Calculated properties

Formula; System; Theory; Zero-point energy [eV]; Lowest harmonic wavenumber [cm-1]; Highest harmonic wavenumber [cm-1]
gaseous MoFCl5; name: pentachlorofluoromolybdenum; ωB97X-D3(BJ); 0.250; 57; 667